Calculated properties

Q: What does r2SCAN give for an extra O atom in amorphous Ti35Si22N43 (mean over cells, at the most stable site) (remark: a most stable site has a host atom moved to another place, and a lower one may have been missed; a learned potential made the glass)?
A: The coordination number of O is 3.3.